Ba<sub>4</sub>SbBiO (I4mm, No. 107); r2SCAN+rVV10; volume 37 Å³ per atom